a (001) superlattice of perovskite BaTiO3 and CaTiO3, 1 and 1 cation planes in turn, stress-free; GGA-PBEsol (remark: not checked against measurements); ΔEf w.r.t. 0.5 BaTiO3 + 0.5 CaTiO3 (both perovskite): 149.9 meV per formula unit